{"formula": "clean (111) surface of iridium", "case": "surface Ir atom (bonded to 9 Ir, and to N of the adsorbate; level with the adsorbate-free surface's top heavy atom) beside intact adsorbed pyrrole, at a coverage of 0.98/nm²", "xc": "PBEsol ΔSCF on r2SCAN+rVV10 geometries", "remark": "its lab check passed, but had no case like this", "EB(Ir 4f7/2) (EF = 0, calibrated to one experimental line) [eV]": 60.66, "iridium 4f7/2 core-electron binding energy shift (ΔCEBE) from the same level in the substrate [eV]": -0.15}